Formula & Case & Functional & Remark & HOMO energy relative to the polar Pca2_1 phase, anion-aligned [eV] & ΔE$_{CBM}$ vs polar Pca21 phase (anion alignment) [eV] \\
\hline
silicon and cerium co-doped HfO$_{2}$, antipolar orthorhombic phase (Pbca), at 6.25% and 6.25% of cation sites, respectively & stress-free, one quasi-random Hf28Si2Ce2O64 cell & HSE06 on r2SCAN+rVV10 geometries & not checked against measurements & 0.27 & -0.08 \\
m-phase HfO$_{2}$ (P21/c) containing gallium at 9.38% and vanadium at 9.38% of all cations & stress-free, one quasi-random Hf26Ga3V3O64 cell & HSE06 on r2SCAN+rVV10 geometries & not checked against measurements & 0.12 & 0.35 \\
antipolar orthorhombic (Pbca) Hf0.5Zr0.5O2 with Sc on 9.38% of the cation sites and P on 9.38% of the cation sites & stress-free, one quasi-random Hf13Zr13Sc3P3O64 cell & HSE06 on r2SCAN+rVV10 geometries & not checked against measurements & 0.09 & -0.18 \\
Y+V co-substituted HfO$_{2}$ with the tetragonal P42/nmc structure (cation-site fractions: 9.38% Y, 9.38% V) & stress-free, one quasi-random Hf26Y3V3O64 cell & HSE06 on r2SCAN+rVV10 geometries & not checked against measurements & 0.07 & 0.25 \\